Calculated properties

We ran harmonic transition-state theory on RPBE//rev-vdW-DF2 on the reaction Mo((CH3)3CN)2(CH3)Cl* + H* → Mo((CH3)3CN)2Cl* + CH4* on Mo(110) (remark: further bonds break past the saddle) and found that its log10 of the backward rate constant in s⁻¹ (300 °C, per site at unit coverages) is -2.2.
We ran a collision-limit estimate on CCSD(T)//PBE0-D3(BJ) on the gas-phase reaction PtBr → Pt + Br (remark: not checked against measurements; spin-orbit coupling is treated only roughly; a ground state's spin is unsure; the program warned about an electronic state) and found that its log10 of an upper bound on the high-pressure rate constant in s⁻¹ (200 °C) is -12.5, its log10 of an upper bound on the high-pressure rate constant in s⁻¹ (300 °C) is -7.8 and its log10 of an upper bound on the high-pressure rate constant in s⁻¹ (400 °C) is -4.4.
We ran optB88-vdW//r2SCAN+rVV10 on the reaction Hf(NMe2)4 → C8H23HfN4* + H* (by C-H scission; Hf(NMe2)4 = tetrakis(dimethylamido)hafnium) at a full inhibitor layer of butanethiol (bound by BuSH → C4H9S* + ½ H2; 5.4 per nm²) on clean Pt(111) surface (1.67 nm² cell) (remark: not checked against measurements; a higher saddle may lie on the way; a surface atom is drawn up, over an unknown barrier; an unconfirmed saddle) and found that its transition-state energy (relative to the separated reactants) is 1.64 eV, its activation barrier (from the adsorbed state) is 2.45 eV and its shift of the transition-state energy by the inhibitor (inhibited less uninhibited surface, each at its best site) is 4.55 eV.
When the reaction Si-O + NH3 → Si-NH2 + H-O of one molecule with one Si-O bond in amorphous SiO2 of ordinary density, built by bond switching (at one 1.61 Å bond picked as typical, with the attacked Si bonded to 4 O, and the leaving O to 2 Si at an angle of 146° to the bond) is calculated with rev-vdW-DF2 on r2SCAN+rVV10 geometries (remark: not checked against measurements; the glass is a bond-switching model; other bonds change too), the energy of the molecule beside the bond before it reacts (relative to the free gas and the empty glass) is 0.00 eV.
We ran r2SCAN on a Zn atom (bonded to 4 O; 3.82 Å from the defect) at an O vacancy (charge +2; the missing O was bonded to 1 In, 1 Ga and 1 Zn; nearest metals Zn at 2.4 Å, In at 2.9 Å, Ga at 3.2 Å, Ga at 3.3 Å and Ga at 3.4 Å) in amorphous multicomponent oxide with In, Ga and Zn cations in a mole ratio of 1:3:2 (remark: such values missed their lab check; a learned potential made the glass) and found that its quadrupole coupling C_Q of ⁶⁷Zn is 25.0 MHz and its field-gradient asymmetry η is 0.79.
When Fe on Hf's site in HfZrO4 in Pc (polar orthorhombic phase, Hf and Zr in alternate (001) planes, charge 0, spin 3, about C1 symmetry) is calculated with PBEsol on HSE06 geometries (remark: a lower, rearranged state exists; not a gapped ground state in this method), the net spin on all the Fe atoms is 4.05 electrons, the net spin on all the Hf atoms is 0.01 electrons, the net spin on all the O atoms is 1.91 electrons and the net spin on all the Zr atoms is 0.03 electrons.
When Al/Rh-terminated RhAl(110) with an adlayer of P atoms (1.01 nm² cell) is calculated with rev-vdW-DF2 (remark: not checked against measurements), the mean formation energy per adsorbate (13.8 per nm², against PH3(g) and H2(g)) is -0.67 eV, the mean formation energy per adsorbate (14.8 per nm², against PH3(g) and H2(g)) is -0.61 eV and the mean formation energy per adsorbate (15.8 per nm², against PH3(g) and H2(g)) is -0.53 eV.
When adsorbed Mo(CH3NCH2) on β-phase Mo2N(001) with a mixed Mo–N termination is calculated with optB88-vdW//rev-vdW-DF2 (remark: the same calculation in rev-vdW-DF2 missed its lab check), the formation energy (against Mo(s), CH4(g), NH3(g) and H2(g)) is 2.58 eV.
We ran ωB97X-D3(BJ) on gaseous Ir(OMe)⁻ (doublet, anion of: methoxoiridium) (remark: a ground state's spin is unsure) and found that its Hirshfeld charge on the Ir atom is -0.57 e, its Hirshfeld charge on the methoxo ligand is -0.43 e, its Hirshfeld spin population on the Ir atom is 0.99 and its Hirshfeld spin population on the methoxo ligand is 0.01.
When Ru(C2H5)(CO) adsorbed on Ru(10-11) is calculated with rev-vdW-DF2, the net Bader charge on the adsorbate is -0.40 e, the work function change on adsorption (one adsorbate per 0.93 nm²) is -0.76 eV and the highest harmonic wavenumber of the adsorbate is 3078 cm-1.
When F-exchanged β-Si3N4(0001) (initially 6.0 NH2 and 6.0 NH per nm², 2.0 NH2 per nm² replaced by F) (1.50 nm² cell) is calculated with r2SCAN+rVV10, the mean Bader charge before the modification (surface Si bonded to 1 F of the added atoms) is 3.22 e, the mean Bader charge after the modification (surface Si bonded to 1 F of the added atoms) is 3.26 e, the mean length of the intact back bonds to N before the modification (surface Si bonded to 1 F of the added atoms) is 1.723 Å and the mean length of the intact back bonds to N after the modification (surface Si bonded to 1 F of the added atoms) is 1.709 Å.
We ran HSE06 on C on O's site next to C on O's site in β-Ga2O3 in C2/m (charge -1, spin 1/2, on the O site with 3 Ga at a mean 1.87 Å and the O site with 3 Ga at a mean 1.87 Å, about C2h symmetry, nucleus: O with 3 Ga at 1.83 to 1.95 Å, 3.13 Å from the atom with the most spin, mean of 4 alike) and found that its net p spin on the atom (in its PAW sphere) is 0.015 electrons.
We ran RPBE//rev-vdW-DF2 on the reaction Ru(tmm)* → Ru(CH2C(CH)CH2)* + H* on Al-terminated RuAl(100) (tmm: trimethylenemethane) (remark: the barrier may be too low, as DFT didn't follow the whole path) and found that its activation barrier from the adsorbed reactant is 1.77 eV.
When a Zn atom (neighbours O at 1.92, 1.94, 2.01 and 2.04 Å; H at 1.75 Å; nearest metal Ga at 2.91 Å; 1.75 Å from the defect) at interstitial H (charge 0; as H on metal; nearest metals Zn at 1.7 Å, Zn at 1.8 Å, In at 2.9 Å, In at 3.3 Å and In at 3.5 Å) in amorphous multicomponent oxide with In, Ga and Zn cations in a mole ratio of 2:1:2 is calculated with r2SCAN (remark: a learned potential made the glass; the structure isn't a minimum in HSE06; this form is never the stable one in HSE06), the net s spin on the atom (in its PAW sphere) is -0.012 electrons, the net p spin on the atom (in its PAW sphere) is -0.001 electrons and the net d spin on the atom (in its PAW sphere) is 0.094 electrons.
When an isolated Ti⁰–Cs⁰ atom pair (lowest electronic state found, positive if the Cs end is positive) is calculated with scalar-relativistic r2SCAN, the dipole moment (2.2 Å apart) is 4.87 D, the dipole moment (2.4 Å apart) is 6.21 D, the dipole moment (2.6 Å apart) is 6.83 D and the dipole moment (2.8 Å apart) is 7.17 D.
We ran LDA on orthorhombic Pca2_1 Hf0.5Zr0.5O2 with Al and Gd on 6.25% and 6.25% of the cation sites and compensating V_O on 3.12% of the O sites (stress-free, one quasi-random Hf14Zr14Al2Gd2O62 cell, single domain, axis 1 the long one and 3 along the polarization as counted from fluorite) (remark: not checked against measurements) and found that its elastic constant C44 is 40 GPa, its elastic constant C55 is 47 GPa and its elastic constant C66 is 88 GPa.